HSE06 gives Zr on La's site next to a vacancy of O in hexagonal La2O3 (P-3m1) (charge 0, spin 1/2, on the O site with 4 La at a mean 2.39 Å, about Cs symmetry, nucleus: La with 7 O at 2.36 to 2.69 Å, 3.99 Å from the atom with the most spin, mean of 2 alike) (remark: hardly checked against measurements for such a metal; this charge is never the stable one; the orbital term is left out, and may be large; the isotropic part lacks core polarization) a smallest-magnitude principal value of the HFC tensor A(¹³⁹La) of 8.01 MHz, an intermediate-magnitude principal value of the ¹³⁹La hyperfine tensor of 8.71 MHz and a ¹³⁹La A-tensor principal component (largest in magnitude) of 9.70 MHz.